Simulation summary

| formula | symmetry | theory | height above the crystal of the lowest other structure that a search finds, as a learned potential, and not DFT, relaxes both [meV per atom] |
|---|---|---|---|
| LiTiO₂ | I4₁/amd | a learned potential | 10 |
| MgSc₂O₄ | Pnma | a learned potential | -125 |